Task: estimate the PET-MAD-S 1.6 (machine-learned potential) result for Ba2BiTaO6 (Pmm2) (+1% uniaxial strain along [001]).
Answer: volume 17.6 Å^3/atom

Task: estimate the DFT-PBE result for TiNiAl (Amm2) (+3% uniaxial strain along [010]).
Answer: average DOS within approximately ±0.4 eV of the Fermi level 0.910 states/eV per atom, spin polarisation near the Fermi level 11.05 % and maximum local spin moment 0.774 μB